compound & space group & method & result \\
\hline
MgSnAsP & Cc & r2SCAN+rVV10 & hole mass 5° off the c-axis 0.27 m_0; hole effective mass along b 0.69 m_0; hole effective mass at 5° from the normal to the bc plane 1.4 m_0 \\
Na$_2$V(SO$_4$)F$_3$ & P-1 & r2SCAN+U & [01−1] hole mass 39 m_0 \\
Tl2ScInF6 & R-3 & DFT-r2SCAN & ab-plane hole mass 2.8 m_0; hole effective mass along c 1.8 m_0 \\
CrNbF6 & I4/mmm & r2SCAN+U & ab-plane hole mass 4.6 m_0 \\
Cd$_3$SnS$_2$F$_6$ & C2/m & DFT-r2SCAN & hole effective mass perpendicular to the ab plane 0.92 m_0; hole effective mass along b 15 m_0; hole effective mass along [100] 20 m_0 \\
Li3BO3 & P21/c & DFT-r2SCAN & hole mass 4° off the c-axis 3.0 m_0; hole effective mass along b 3.8 m_0; hole effective mass at 4° from the normal to the bc plane 16 m_0 \\
KNa2Ag3P2 & R-3m & DFT-r2SCAN & ab-plane hole mass 0.41 m_0; hole effective mass along c 1.1 m_0 \\
Sr2GdCu2GaO7 & Ima2 & DFT-r2SCAN & hole effective mass along b 0.34 m_0; hole effective mass along c 0.51 m_0 \\
KBiP2S6 & P21 & DFT-r2SCAN & hole mass 17° off the c-axis 1.2 m_0; hole effective mass at 17° from the normal to the bc plane 2.1 m_0; hole effective mass along b 5.3 m_0 \\
BaGa$_2$TeO$_6$ & C2/c & DFT-r2SCAN & hole effective mass along b 3.2 m_0; effective hole mass along a direction tilted 8° from the normal to the a–b plane 4.8 m_0; hole mass 8° off the a-axis 11 m_0 \\
ordered LaIn$_{0.5}$Al$_{0.5}$O$_3$ & P2$_1$/c & DFT-r2SCAN & hole effective mass along b 2.2 m_0; hole effective mass at 26° from the normal to the bc plane 2.6 m_0; hole mass m$_h$ at 7 degrees from [10−1] 3.4 m_0 \\
C$_{16}$H$_{20}$F$_{12}$O$_4$ & P-1 & r2SCAN+rVV10 & hole effective mass along [100] 15 m_0 \\